According to r²SCAN, GeSi2O6 (C222) (-1% uniaxial strain along [001]) has a mean electron effective mass of 0.54 m_e.